Computed values

DFT (LDA) gives hexagonal Nb2RuCu3 (No. 194) (lattice fixed to that of Nb2RuAl3) a D(E) averaged from about 0.4 eV below to about 0.4 eV above E_F of 1.242 states/eV per atom.